Calculated properties

Q: What does rev-vdW-DF2//r²SCAN+rVV10 give for the reaction O-H* + Hf(OiPr)4 → O-Hf(OiPr)3* + iPrOH (Hf(OiPr)4 = tetraisopropoxohafnium) at a full inhibitor layer of (dimethylamino)trimethylsilane (bound by SiMe3(NMe2) + H* → SiC3H9* + C2H7N; 2.5 per nm²) on OH-terminated amorphous HfO2 (6.7 OH nm⁻²) (1.19 nm² supercell) (remark: not checked against measurements; a surface atom is drawn up, over an unknown barrier; one patch of a glass that a learned potential made; the top may be a constrained point on the way into the layer)?
A: The ETS − E(separated reactants) is 0.34 eV and the shift of the transition-state energy by the inhibitor, inhibited less uninhibited surface, each at its best site is 2.46 eV.

Q: What does HSE06-D3(BJ)//r²SCAN+rVV10 give for the reaction O-H* + HfCl4 → O-HfCl3* + HCl at a full inhibitor layer of butylphosphonic acid (bound by BuPO3H2 + OH* → PC4H10O3* + H2O; 1.4 per nm²), less one molecule per cell, on model native oxide of W: a-WO3, 4.1 OH nm⁻² (1.46 nm² supercell) (remark: not checked against measurements; one patch of a glass that a learned potential made)?
A: The ETS − E(separated reactants) is -0.57 eV, the energy barrier with respect to the adsorbed state is 0.70 eV, the shift of the transition-state energy by the inhibitor, inhibited less uninhibited surface, each at its best site is 0.29 eV, the reaction energy from the separated reactants to the adsorbed products is -0.97 eV and the overall reaction energy, separated reactants to separated products is -0.95 eV.

Task: estimate the rev-vdW-DF2//r²SCAN+rVV10 result for the reaction TiBr4 → TiBr3* + Br* at a full inhibitor layer of aniline (bound by aniline → C6H6N* + ½ H2; 1.9 per nm²), less one molecule per cell, on clean Ru(0001) (1.57 nm² supercell) (remark: not checked against measurements; from a constrained structure, not a true saddle).
Answer: ETS − E(separated reactants) -3.54 eV and shift of the transition-state energy by the inhibitor, inhibited less uninhibited surface, each at its best site 0.20 eV

Task: estimate the optB88-vdW//r²SCAN+rVV10 result for the reaction [C5H7O2]* + RuCpEt(CO)2 → [C5H7O2]Ru(C5H5)Et(CO)* + CO (RuCpEt(CO)2 = dicarbonyl(cyclopentadienyl)(ethyl)ruthenium) at a full inhibitor layer of acetylacetone (enol) (bound by Hacac → C5H7O2* + ½ H2; 3.4 per nm²), less one molecule per cell, on clean TiN(100) surface (1.78 nm² supercell) (remark: not checked against measurements; from a constrained structure, not a true saddle; other bonds change too).
Answer: ETS − E(separated reactants) 2.57 eV

Task: estimate the optB88-vdW//r²SCAN+rVV10 result for the reaction O-H* + AlH3(NMe3) → O-AlH2(NMe3)* + H2 (AlH3(NMe3) = trihydrido(trimethylamine)aluminium) at a full inhibitor layer of (dimethylamino)trimethylsilane (bound by SiMe3(NMe2) + H* → SiC3H9* + C2H7N; 2.8 per nm²) on OH-terminated amorphous SiO2 (4.1 OH nm⁻²) (1.45 nm² supercell) (remark: not checked against measurements; one patch of a glass that a learned potential made; the slab has a lower form).
Answer: ETS − E(separated reactants) 0.61 eV, energy barrier with respect to the adsorbed state 1.21 eV, shift of the transition-state energy by the inhibitor, inhibited less uninhibited surface, each at its best site 1.51 eV, reaction energy from the separated reactants to the adsorbed products -0.99 eV and overall reaction energy, separated reactants to separated products -0.85 eV

Task: estimate the rev-vdW-DF2//r²SCAN+rVV10 result for the reaction WOCl4 → WOCl3* + Cl* at a full inhibitor layer of butanethiol (bound by BuSH → C4H9S* + ½ H2; 6.1 per nm²), less one molecule per cell, on clean W(110) (1.48 nm² supercell) (remark: not checked against measurements; a lower path may exist; its electronic state is in doubt; the inhibitors move aside, over an unknown barrier; the reference layer relaxed to a lower form; the top may be a constrained point on the way into the layer).
Answer: ETS − E(separated reactants) -1.29 eV

Q: What does r²SCAN+rVV10 give for the reaction Ru(EtCp)2 → C14H17Ru* + H* (by C-H scission; Ru(EtCp)2 = bis(ethylcyclopentadienyl)ruthenium) at a full inhibitor layer of isopropanol (bound by iPrOH → C3H7O* + ½ H2; 3.4 per nm²) on clean Cu(111) (1.48 nm² supercell) (remark: not checked against measurements; the inhibitors move aside, over an unknown barrier)?
A: The ETS − E(separated reactants) is 1.34 eV, the energy barrier with respect to the adsorbed state is 1.96 eV, the shift of the transition-state energy by the inhibitor, inhibited less uninhibited surface, each at its best site is 1.38 eV and the reaction energy from the separated reactants to the adsorbed products is 0.63 eV.